Task: estimate the ωB97M-V//ωB97X-D3(BJ) result for loss of F⁺ from gas-phase TaF2⁺ leaving neutral TaF (remark: not checked against measurements).
Answer: energy of dissociation at 0 K 15.82 eV

Q: What does HISS give for a vacancy of Zr in HfZrO4 in Pc (net spin 0 μB at charge -2 and 1 μB at charge -3, in a metastable form at charge -3) (remark: one charge is never the lowest (negative U))?
A: The mass-weighted displacement ΔQ between charge states -2 and -3 is 5.56 amu^½ Å and the largest atomic displacement between the -2 and -3 charge states is 1.07 Å.

Task: estimate the r2SCAN meta-GGA result for nitrogen incorporated in place of oxygen in an amorphous In-Zn-O network (In-to-Zn ratio of 1 to 2) (relative to half a molecule each of N2 and O2, electron chemical potential at the CBM, O site with original nearest neighbours Zn at 1.95, 2.03 Å and In at 2.12, 2.51 Å) (remark: a learned potential made the glass; not checked against measurements, and a related check on crystals missed; one site in one model; includes a lasting rearrangement of the glass).
Answer: charged-state formation energy (q = +1) 4.92 eV

Task: estimate the B3LYP-D4/C-PCM result for the oxidation of the Si–Ge bond in SiGe (modeled by the cluster Si(GeH3)(OH)2-GeH3) by H2O2 combined with NH3 in aqueous solution (nonconcerted oxidation, 3 additional explicit H₂O, 1 M preformed etchant complex) (remark: this method missed its lab check; ωB97M-V's barriers for Ge and SiGe are far above those from measured etch rates).
Answer: ΔG at 25 °C from the lower to the upper of the two points defining the ωB97M-V barrier 39.7 kJ mol⁻¹

Task: estimate the r²SCAN with HSE06 band edges result for interstitial Ru in hexagonal La2O3 in P-3m1 (remark: a lower state may be missing).
Answer: E_ZPL (hole capture, initial charge +1) 3.39 eV, reorganisation energy λ for hole capture by a centre of charge +1 1.37 eV, average phonon energy for hole capture in charge state +1 42 meV, Huang–Rhys factor S (lower bound, hole capture, q = +1) 32.3, classical barrier height E_b for nonradiative h⁺ capture at q = +1 0.75 eV and emission FWHM at room temperature for hole capture in charge state +1 0.69 eV

Q: What does HSE06 hybrid DFT give for interstitial C in a stack of orthorhombic Hf0.5Zr0.5O2 between TiN(111) electrodes with 5.6 more O per nm² (d = 1.4 Å from the electrode's outermost plane, interface 1, 6.3×10¹³ cm^-2) (remark: one site in one model; the defect moves or rebonds away from this site; run without spin; only its sign was checked against measurements)?
A: The shift in electron barrier height (positive if the EWF increases) is 0.19 eV.

Task: estimate the DFT (PBEsol) result for the band of the antisymmetric Si-O stretch of O bonded to two Si (one mode per cell) at the reacting site after the step O-H* + SiMe3Cl → O-SiMe2Cl* + CH4 on α-cristobalite SiO2(101) with a single-silanol density of 4.9 nm⁻² (1.6 nm² supercell) (remark: the product may have lower forms).
Answer: average length of the bonds undergoing the stretching vibration 1.629 Å

Q: What does RPBE//rev-vdW-DF2 give for the bond scission of adsorbed MoO3 that gives MoO2* and O* on molybdenum (111) (remark: this method puts whole depositions too far uphill)?
A: The Δ_rE for separately adsorbed species is 0.85 eV.

Task: estimate the ωB97M-V/SMD//B3LYP-D4 with no outer waters result for the aqueous conversion of [TiOCl3(OH)]²⁻ (distorted square pyramidal, singlet) to [TiOCl3(OH)(H2O)]²⁻ (octahedral, singlet) (balanced by liquid water) (remark: not checked against measurements).
Answer: standard Gibbs free energy change at 25 °C 6.8 kJ mol⁻¹

Q: What does HSE06 hybrid DFT give for Al_Ga defect near the interface between amorphous SiO2 and the amorphous InGaZnO4 beneath it (6.4 Å from interface 1 on the amorphous InGaZnO4 side) (remark: one site in one model; shallow levels aren't counted)?
A: The stable charge state q for any E_F in the a-InGaZnO4 gap is 0.00 e.

Task: estimate the rev-vdW-DF2//r²SCAN+rVV10 result for the reaction NiCp2 → Ni(C5H5)* + C5H5* (NiCp2 = bis(cyclopentadienyl)nickel) on Ru (0001), bare (1.01 nm² surface unit cell) (remark: not checked against measurements).
Answer: energy of the adsorbed products relative to the separated reactants, with surface annealing -4.18 eV

Q: What does RPBE//rev-vdW-DF2 give for AlI2* on Al/Co-terminated CoAl(110) (remark: the same calculation in rev-vdW-DF2 missed its lab check; a bond is so stretched that an adsorbate may be little more than its pieces; some starts fell apart, so it may be short-lived)?
A: The formation energy (reference species: Al(s), HI(g), H2(g)) is -3.71 eV.

Q: What does LAK ΔSCF on r²SCAN geometries give for an O atom (neighbours In at 2.05 Å (which has 5 O), In at 2.08 Å (5 O), Zn at 2.14 Å (5 O)) in a-InGaZnO4 (cooling rate 270 K/ps) (pristine structure from quench run 4) (remark: not checked against measurements; a learned potential made the glass)?
A: The O 1s binding energy relative to the average for oxygen in the defect-free film is -0.77 eV.

Task: estimate the rev-vdW-DF2 result for the bond scission of adsorbed CH2CHCHC that gives CHCHCHC* and H* on rhodium (111) (remark: not checked against measurements).
Answer: Δ_rE for separately adsorbed species -0.03 eV

Task: estimate the HSE06 on r²SCAN geometries result for an O atom (bonded to 1 Ga and 2 Zn; to 1 Ga and 3 Zn without the defect; 3.10 Å from the defect) at interstitial H (charge +1; as a hydroxyl; nearest metals Zn at 2.5 Å, Zn at 2.5 Å, In at 2.7 Å, Ga at 2.9 Å and Zn at 3.0 Å) in amorphous indium gallium zinc oxide with an atomic ratio of In:Ga:Zn = 1:3:6 (remark: such values missed their lab check; a learned potential made the glass; the structure isn't a minimum in HSE06).
Answer: ¹⁷O quadrupole coupling constant (C_Q) 3.86 MHz

Q: What does HSE06 on r²SCAN geometries give for an O atom (bonded to 4 In at 2.15 to 2.38 Å) in amorphous In-Ga-Zn oxide (In:Ga:Zn = 10:1:1) (defect-free, quenched sample 2) (remark: such values missed their lab check; a learned potential made the glass)?
A: The ¹⁷O quadrupole coupling constant (C_Q) is 2.90 MHz.

Q: What does PBE0-D3(BJ)//ωB97X-D3(BJ) give for CF3OCF2⁻ formation by electron attachment to gas-phase CF3OCHF2 with loss of a neutral hydrogen atom (parent molecule: difluoromethyl trifluoromethyl ether) (remark: not checked against measurements)?
A: The 0 K thermochemical limit for the reaction is 2.27 eV.

Q: What does HSE06 hybrid DFT give for (Ca, Ti)-codoped w-GaN with Ca on 8.33% and Ti on 8.33% of cation sites (stress-free, Ga40Ca4Ti4N48 SQS supercell, one configuration) (remark: not checked against measurements)?
A: The cell length a is 3.246 Å and the c is 5.209 Å.

Q: What does dielectric-dependent range-separated hybrid r²SCAN give for isolated copper adatom on an unsupported phosphorene monolayer?
A: The most positive stable charge state is 1 e and the most negative stable charge state is -1 e.

Q: What does a collision-limit estimate on ωB97M-V//PBE0-D3(BJ) give for the gas-phase reaction SiI(OMe)3 → SiI(OMe)2 + OMe (remark: not checked against measurements)?
A: The log₁₀ of the upper-bound high-pressure-limit rate coefficient in s⁻¹ at 200 °C is -35.0, the log₁₀ of the upper-bound high-pressure-limit rate coefficient in s⁻¹ at 300 °C is -25.5 and the log₁₀ of the upper-bound high-pressure-limit rate coefficient in s⁻¹ at 400 °C is -18.8.

Q: What does r²SCAN+rVV10 give for a shorted capacitor of wurtzite AlN (0001) between NiO2-ended LaNiO3(001) electrodes (8 cation planes thick, cubic perovskite LaNiO3 strained to fit the film, single domain) (remark: not checked against measurements; an electrode reconstructed; an interface reacted; sensitive to spin)?
A: The out-of-plane electric field in the film (negative when opposite to the polarization) is 0.7 MV/cm.

Task: estimate the r²SCAN+rVV10 result for a surface Si atom (bonded to 3 Co and 3 Si, and to O of the adsorbate; level with the adsorbate-free surface's top heavy atom) beside intact adsorbed Si(OEt)4 on bare CoSi2(111) slab whose topmost trilayer is Si–Co–Si (adsorbed at a surface density of 0.91 × 10¹⁴ per cm²).
Answer: min. Si-Co bond distance 2.26 Å, longest Si–Co bond length 2.27 Å, Si-Si bond length (min) 2.56 Å, length of the longest silicon–silicon bond 2.61 Å and Si–O(ads) bond length 1.83 Å

Task: estimate the transition-state theory on rev-vdW-DF2//r²SCAN+rVV10 result for the reaction C6H13S* → C6H13* + S* at a full inhibitor layer of hexanethiol (bound by HexSH → C6H13S* + ½ H2; 6.1 per nm²) on Cu (111), bare (1.48 nm² surface unit cell) (remark: r2SCAN+rVV10 missed its lab check on layers' densities and losses).
Answer: activation energy of the forward reaction from the local Arrhenius slope at 250 °C 1.40 eV, log10 of the forward rate constant in s⁻¹ at 250 °C -0.5 and log10 of the site-normalized forward reaction rate in s⁻¹ at 250 °C, treating the reaction as irreversible -0.5

Q: What does r²SCAN on HSE06 geometries give for cobalt substituting for gallium in wurtzite GaN in P6_3mc (charge -1, spin 3/2, about C3v symmetry, nucleus: Co with 4 N at 2.02 to 2.03 Å, part of the defect and with the most spin)?
A: The Voronoi atomic spin population ρ is 2.557 electrons.